Simulation summary

Within r²SCAN, an O atom (bonded to 1 In, 2 Ga and 1 Zn; 3.07 Å from the defect) at interstitial H (charge -1; as H on metal; nearest metals In at 1.8 Å, Ga at 1.9 Å, Ga at 2.5 Å, Ga at 2.8 Å and In at 3.8 Å) in amorphous phase of InGaZnO4 (3 K/ps quench) (remark: not checked against measurements; a learned potential made the glass; usually not the lowest form at this charge; includes a lasting rearrangement of the glass; without the cell's charged background, about 0.2 eV higher per unit of positive charge; with the core hole its sign may differ) is found to have an initial-state O 1s binding-energy shift (relative to its element's mean in the defect-free film) of 0.02 eV and an initial-state O 1s binding-energy shift (relative to the same atom without the defect) of -0.09 eV. Within r²SCAN, an O atom (bonded to 1 In and 3 Ga; 3.33 Å from the defect) at interstitial H (charge -1; as a hydroxyl; nearest metals Ga at 2.5 Å, Ga at 2.6 Å, Ga at 2.6 Å, Ga at 2.6 Å and In at 2.6 Å) in amorphous phase of In-Ga-Zn-O with 1:2:1 cation stoichiometry (remark: not checked against measurements; a learned potential made the glass; metals trap two of the electrons, and in HSE06 such forms are almost never as stable as charge +1; without the cell's charged background, about 0.2 eV higher per unit of positive charge; with the core hole its sign may differ) is found to have an initial-state O 1s binding-energy shift (relative to its element's mean in the defect-free film) of 0.06 eV and an initial-state O 1s binding-energy shift (relative to the same atom without the defect) of 0.27 eV.